Calculated properties

Ni9Al3C [P4/mmm, #123], at 3 GPa by MACE-MPA-0 (machine-learned potential) -> volume per atom 10.9 Å^3/atom
ordered In0.75Ga0.25P0.25Sb0.75 [Pmm2, #25] by DFT-PBEsol -> frequency of the lowest Γ-point optical mode (negative values denote imaginary frequencies) 34.69 cm^-1
Ca3SeTe2 [P-6m2, #187] by GW (G0W0 from PBE) -> calculated Eg 2.80 eV
MoSeTe, freestanding sheet, -3% uniaxial strain along a shortest lattice vector by LAK -> calculated lowest direct band-gap energy E_dir 1.532 eV
ZrTi4Nb3N8 [R3m, #160], +2% uniaxial strain along [0001] by DFT (r2SCAN) -> density of states within about 0.4 eV of the Fermi energy 0.407 states/eV per atom, strain energy 4.413 meV per atom, tension-positive uniaxial stress 6.645 GPa
CaGa2 [P6/mmm, #191], started as P6/mmm by DFT (LDA) -> calculated Eg 0.00 eV
δ-TiN, +2% biaxial strain in the (001) plane, other dimensions held by DFT (LDA) -> calculated Eg 0.00 eV [experiment: unstrained TiN (rock-salt (B1), Fm-3m): band gap = 0 eV (a metal, no gap)]
Fe3Co2Ni [P-3m1], +0.75% biaxial strain in the (0001) plane by EAM (force field) -> volume per atom 11.6 Å^3/atom
ZrSn2PtSe8, sheet by DFT (r2SCAN) -> calculated lowest direct band-gap energy E_dir 0.588 eV
W2MoO9 [P-3m1, #164] by HSE06@PBE -> calculated Eg 1.94 eV
Zr2WSiO8 [R3m], +2.25% uniaxial strain along [0001] by DFT (r2SCAN) -> volume per atom 26.0 Å^3/atom
ordered W0.25Mo0.75Se2 [Pmm2, #25], +0.75% uniaxial strain along [100] by rev-vdW-DF2 -> strain energy 0.540 meV per atom, tension-positive uniaxial stress 1.220 GPa